Computed values

At the GGA-PBEsol level, the band of the O-H stretch of OH bonded to Ta (one mode per cell) at the reacting site after the step Ta-O-H* + HfCl4 → Ta-O-HfCl3* + HCl (earlier: TaCl5 binds at O-H and loses Cl as HCl, then H2O replaces the grafted group's Cl with OH, releasing HCl (four times)) on α-cristobalite SiO2(101) with 4.9 single silanols per nm² (1.6 nm² cell) (remark: the product may have lower forms) shows an average length of the stretching bonds of 0.971 Å.